First-principles data

With r2SCAN+rVV10, we obtain for thallium cerium palladium selenide (TlCePdSe3) (P21/m) a L* of 63, a CIELAB red-green coordinate a* of 1, a yellowness (b*) of 3 and a chroma (C*ab) of 3.
With r2SCAN+rVV10, we obtain for Bi2Cu2O4S2Y (I4/mmm) a rigidity modulus of 45.1 GPa, a tensile modulus of 114 GPa, a Poisson's coefficient ν of 0.27, a density of 7.32 g/cm3, a bulk modulus B of 77.5 GPa and a universal anisotropy index A^U of 0.70.
Calculations on SrSe2F10 (C2/c) with r2SCAN+rVV10 yield a calculated direct gap Eg^dir of 5.37 eV.
Calculations on potassium nickel ruthenium bromide (KNiRuBr6) (P312) with r2SCAN+U+rVV10 yield an in-plane electron effective mass m*ab of 18 mₑ.